Calculations on alpha-Fe2O(PO4) with r²SCAN+U yield a hole mass along the b-axis of 18 m₀, a hole effective mass along a of 26 m₀ and a hole eff. mass (c direction) of 35 m₀.
Calculations on Na3FeO4 (P2/c, #13) with r²SCAN+U yield a formation energy from the elements of -1.5 eV atom⁻¹.
With r²SCAN+U, we obtain for LaNpO2Cl2 (P4mm, #99) an absolute local spin moment on Np including SOC of 3.28 μB and a net μ_spin (SOC) of 3.88 μB per formula unit.
Calculations on Ag2IrO4 (C2/m, #12) with DFT-r2SCAN yield a N(EF) of 0.44 per eV per atom.
Calculations on Na3Sc2PaSe6 (C2/m) with DFT-r2SCAN yield a formation energy from the elements of -1.7 eV atom⁻¹.
Calculations on Cs4PbCd3Cl12 (Im-3m, #229) with r²SCAN+rVV10 shifted to the HSE06 gap yield a n∞ of 1.84, a clamped-ion dielectric permittivity ε(∞) of 3.37, an index of refraction n for 589 nm light of 1.88, a νd of 23, an E_onset (direct absorption, α = 1/μm) of 4.29 eV and a calculated absorption threshold measured from the band-gap energy of 0.64 eV.
With DFT-r2SCAN, we obtain for FrCr5Se8 (C2/m, #12) a hole mass along an axis tilted 11° from [10−1] of 0.70 m₀, a hole mass along the b-axis of 2.5 m₀ and a hole mass along an axis tilted 28° from [101] of 9.1 m₀.
Calculations on GdBi4O8 (Cm, #8) with DFT-r2SCAN yield an occupation n_6p per Bi atom of 1.3, an EF-referenced center of mass of the occupied Bi 6p partial DOS of -4.45 eV, an occupation n_2p per O atom of 5.0 and an EF-referenced center of mass of the occupied O 2p partial DOS of -3.17 eV.